Computed values

Formula & Symmetry & Method & Twist of the spin spiral [° per nm] & Period of the spin spiral [Å] & Angle from collinear of the spiral's nearest spins that turn [°] \\
\hline
Na2CuO2 & Immm, no. 71 & r2SCAN & 332 & 11 & 83 \\